Computed values

We ran r2SCAN with spin–orbit coupling on BiSnBS$_4$ (space group P2$_1$, #4) and found that its magnitude of the valence-band spin splitting is 5 meV and its conduction-band spin splitting is 34 meV. We ran r2SCAN+rVV10 on SrCdGeSe4 (space group Ama2) and found that its electric field gradient V$_{zz}$ at Ge is -2.44 ×10²¹ V/m², its Ge quadrupolar asymmetry parameter η$_Q$ is 0.68, its Ge NQCC (absolute value) is 11.5 MHz and its highest NQR transition frequency for Ge is 1.85 MHz. When Ti$_2$VS$_4$ (space group C2/m, #12) is calculated with r²SCAN, the cell volume per atom is 17.1 Å^3/atom. When C$_2$H$_{18}$MnN$_2$O$_{12}$S$_2$ (space group P$\bar{1}$, #2) is calculated with r2SCAN+U+rVV10, the μ$_{0M}$ is 0.19 T. When MgPt5P (space group P4/mmm) is calculated with r²SCAN, the unscreened Drude plasma frequency ħω_p is 4.45 eV, the energy of the lowest plasmon mode is 18.64 eV, the total solar absorptance of an opaque surface is 40 %, the light transmittance τ$_v$ of a 10 nm layer is 14 %, the width of the hyperbolic region is 0.00 eV and the avg. Im ε$_{inter}$ for λ from 800 to 2500 nm is 28. We ran r2SCAN+U on Cd(VO)2(PO4)2 (space group Fdd2) and found that its O 2p orbital occupancy per atom is 5.0 and its occupied O 2p band centre relative to the VBM is -3.84 eV. We ran r²SCAN on AgRhSnS4 (space group Imma) and found that its single-crystal elastic constant C44 is 41.7 GPa, its single-crystal elastic constant C55 is 45.9 GPa and its single-crystal elastic constant C66 is 23.6 GPa. When MnPt$_3$Ga$_2$ (space group C2/m, #12) is calculated with r²SCAN, the magnetic moment is 0.00 μB per atom.